the RuF₅* + AlCl₃* → AlCl₃F* + RuF₄* step on the (100) surface of RuAl with Al termination was studied in optB88-vdW//rev-vdW-DF2 (remark: this method puts whole depositions too far uphill), where its energy of reaction with all species adsorbed separately equals -2.23 eV.
the polar Pca2₁ phase of Hf$_{0.5}$Zr$_{0.5}$O$_2$ with 6.25 cat.% Ba and compensating vacancies on 3.12% of O sites (one Hf$_{15}$Zr$_{15}$Ba$_2$O$_{62}$ quasi-random supercell as a single-domain (001) film, equibiaxial strain of +2%, Voigt axes set with 1 on the long axis and 3 on the polarization vector counted from the fluorite structure) was studied in DFT-LDA (remark: not checked against measurements), where its piezoelectric constant e$_{33}$ equals -2.20 C/m2, its piezoelectric constant e$_{31}$ equals -2.15 C/m2, its piezoelectric constant e$_{32}$ equals -2.17 C/m2, its piezoelectric constant e$_{15}$ equals -0.52 C/m2 and its piezoelectric constant e$_{24}$ equals 0.38 C/m2.
Within LDA on r2SCAN+rVV10 geometries, a freestanding ($\bar{1}$11)-oriented monoclinic Hf$_{0.5}$Zr$_{0.5}$O$_2$ (P21/c) thin film with a thickness of 5 cation layers (Hf and Zr planes interleaved one by one, +3% applied biaxial strain, both faces bare) (remark: not checked against measurements) is found to have a specific surface energy (mean of both faces, relative to the equally strained crystal) of 1.4 J/m2, a total energy referenced to the zero-strain bulk monoclinic phase (space group P21/c) of 536.5 meV per cation, a ΔE$_{bulk}$ of the parent crystal at the same strain vs. the strain-free m-phase (P21/c) of 115.4 meV per cation and an absolute difference in E$_{vac}$ between the top and bottom surfaces of 0.01 eV.
The reaction Si-O + H2O → Si-OH + H-O of one molecule with one Si-O bond in a-CaMgSi$_2$O$_6$ (at one 1.61 Å bond picked for a low transition state, with the attacked Si bonded to 4 O, and the leaving O to 1 Si and 3 Ca at angles of 94°, 105° and 136° to the bond, with the molecule beside it, before it reacts) was studied in r2SCAN+rVV10 (remark: a learned potential made the glass; other bonds change too), where its QTAIM charge of the attacked Si center equals 3.21 e, its net Bader charge on the departing O equals -1.55 e, its partial charge (Bader) on the molecule's O equals -1.37 e and its net atomic charge of the transferred H from Bader analysis equals 0.64 e.